First-principles data

As4OS3 (P1), -3% biaxial strain in the (001) plane; r²SCAN+D3(BJ); minimum optical phonon frequency ω_min at the Γ point (imaginary modes negative) 45.16 cm^-1
MgCd2Zn2O5 (R3m), +2% biaxial strain in the (10-10) plane, other dimensions held; DFT-PBEsol; minimum optical phonon frequency ω_min at the Γ point (imaginary modes negative) 38.36 cm^-1
Ca4SnP (P4/mmm); MN15-L; N(E) within ~0.4 eV of EF 0.400 states/eV per atom
AlCuI4 (I-4); DFT (r2SCAN); minimum optical phonon frequency ω_min at the Γ point (imaginary modes negative) 39.96 cm^-1; one-third of the trace of the high-frequency dielectric tensor 4.005; long-wavelength refractive index n∞ averaged over polarisation directions 2.001; double refraction (ne − no) 0.061
K2HSCl (P21/m); vdW-DF3-opt1; calculated min. direct gap 3.516 eV
I2Sr2Te (P-3m1), +2% biaxial strain in the (0001) plane, other dimensions held; rVV10; strain energy per atom 4.889 meV atom⁻¹; average in-plane stress (tensile positive) 0.889 GPa
CsAg2RhF6 (R-3), +1.6% uniaxial strain along [11-20]; HSE12s+SOC; calculated band-gap energy 4.47 eV
P4Pb3 (P-43m); PET-OMAD-S (machine-learned potential); formation energy 0.40 eV atom⁻¹
AtO6RbSr2 (R-3); DFT (LDA); volume per atom 16.9 A^3/atom
AlInS2 (C2/c), on the lattice of InAlSe2; hybrid DFT (HSE06); calculated min. direct gap 1.481 eV
Cl2Cs2KO4Rb (Cm); MACE-MPA-0 (machine-learned potential); formation energy -1.43 eV atom⁻¹
Al3GaInP5 (Imm2); DFT (r2SCAN); formation energy -0.62 eV atom⁻¹
Ba2HfS2Te2 (I4/mmm); SevenNet-l3i5 (machine-learned potential); isotropic shear modulus μ (Hill approximation) 17.82 GPa; E_Hill 46.70 GPa; elastic stiffness c11 90.31 GPa; elastic stiffness c12 36.63 GPa; elastic stiffness c13 19.15 GPa; elastic stiffness c33 55.95 GPa
AgCsF6Hf (P312); hybrid DFT (HSE06); formation energy -3.15 eV atom⁻¹
Ge4HfMo (C2/m); SG4; volume per atom 16.1 A^3/atom
Cu2S3Si (Imm2), -2.25% biaxial strain in the (010) plane, other dimensions held; DFT (r2SCAN); strain energy per atom 12.05 meV atom⁻¹; average in-plane stress (tensile positive) -5.183 GPa